First-principles data

Compound & Symmetry & Case & Theory & Remark & Result \\
\hline
6H-barium ruthenate & P6$_3$/mmc & $\mathrm{K_{Ba}}$ center (site 1 of 2), 1 in 6 & optPBE-vdW & - & density of states within about 0.4 eV of the Fermi level 0.705 states/eV per atom \\
UNi4In & F-43m & Cd substituting for In, 1 in 4 & LDA+SOC & doubtful & density of states within about 0.4 eV of the Fermi level 1.416 states/eV per atom; net spin moment of the cell 0.070 μB \\
tetragonal Au-Cu compound Au$_3$Cu$_2$ & I4/mmm & - & r²SCAN & doubtful & density of states within about 0.4 eV of the Fermi level 0.252 states/eV per atom \\
cubic tungsten manganese silicide WMn$_2$Si & Fm$\bar{3}$m & - & r²SCAN & - & density of states within about 0.4 eV of the Fermi level 0.426 states/eV per atom \\